Crystal & Symmetry & System & Functional & Result \\
\hline
In$_3$PtIr$_2$Mg$_3$ & P-62m & - & HSE & DOS within ~0.4 eV of E$_F$ 0.338 states/eV per atom \\
MnPt$_2$Fe & Cmmm & - & r²SCAN & DOS within ~0.4 eV of E$_F$ 0.526 states/eV per atom; electron spin polarization in an energy window around E$_F$ -49.63 %; modulus of rigidity (Hill average) 71.24 GPa; Young's modulus E in the Hill approximation 190.6 GPa; largest on-site spin moment 4.095 Bohr magnetons; isotropic Poisson ratio (VRH) 0.338 \\
Mg2TiIr5B2 & P4/mbm & Ag substituting for Ir (4-fold site), 1 in 20 & r²SCAN & DOS within ~0.4 eV of E$_F$ 0.193 states/eV per atom \\
Pt$_5$RuTi$_2$ & Pbam & neutral antisite titanium on the ruthenium sublattice, 32 atoms per supercell & HSE & DOS within ~0.4 eV of E$_F$ 0.415 states/eV per atom \\
Ga$_2$IrLa$_5$ & Pbam & - & GGA-PBEsol & DOS within ~0.4 eV of E$_F$ 1.079 states/eV per atom; modulus of rigidity (Hill average) 18.03 GPa; Young's modulus E in the Hill approximation 48.23 GPa; isotropic Poisson ratio (VRH) 0.338; polycrystalline longitudinal sound velocity 3.122 km/s; polycrystalline transverse sound velocity 1.546 km/s \\
V4Pt5Pd & P4/mmm & - & HSE & DOS within ~0.4 eV of E$_F$ 0.462 states/eV per atom \\
In$_8$Se$_3$S & Cm & - & HSE & DOS within ~0.4 eV of E$_F$ 0.205 states/eV per atom; enthalpy of mixing ΔH$_{mix}$ from the Cmcm end members In$_2$Se and In$_2$S 2.495 meV per atom \\
Cr$_4$SbSe$_8$ & R-3m & - & v2-sregTM & DOS within ~0.4 eV of E$_F$ 0.401 states/eV per atom; electron spin polarization in an energy window around E$_F$ 78.58 %; largest on-site spin moment 3.132 Bohr magnetons \\
Zn$_6$Ni & Cmcm & neutral zinc vacancy (next to 2 Ni and 7 Zn), 28 atoms per supercell & HSE & DOS within ~0.4 eV of E$_F$ 0.244 states/eV per atom \\
GaAuLa$_6$ & C2/m & zinc dopant on a gold site, 1 in every 4 substituted & GGA-PBEsol & DOS within ~0.4 eV of E$_F$ 1.221 states/eV per atom \\
Sn$_3$AlZr$_5$ & P6$_3$/mcm & neutral zirconium vacancy (7-fold site), 36 atoms per supercell & HSE & DOS within ~0.4 eV of E$_F$ 0.550 states/eV per atom \\
Zr2Pt12CuAg & I4/mmm & - & mBEEF & DOS within ~0.4 eV of E$_F$ 0.776 states/eV per atom \\
Ge$_6$Si$_5$C & Pm & - & HSE & DOS within ~0.4 eV of E$_F$ 0.028 states/eV per atom \\
ScYSe$_2$ & P-3m1 & neutral antisite scandium on the yttrium sublattice, 36 atoms per supercell & TM & DOS within ~0.4 eV of E$_F$ 0.650 states/eV per atom \\
SrPd4In & F-43m & neutral Sr-on-In antisite, 24-atom cell & r2SCAN+rVV10 & DOS within ~0.4 eV of E$_F$ 0.411 states/eV per atom \\
Ti$_2$HfZr$_3$Ge$_2$P & Amm2 & - & r²SCAN & DOS within ~0.4 eV of E$_F$ 0.412 states/eV per atom; enthalpy of mixing ΔH$_{mix}$ from the P-62m end members Zr$_3$Ti$_3$Ge$_2$P and Zr$_3$Hf$_3$Ge$_2$P 7.724 meV per atom \\